{"formula": "monoclinic hafnia", "case": "iron-for-hafnium substitution, M_tot = 4 μ_B at q = 0, M_tot = 5 μ_B at q = -1", "xc": "HISS", "remark": "the spin is unsure; such values missed their lab check", "emission width at 0 K (electron capture at charge 0) [eV]": 0.62}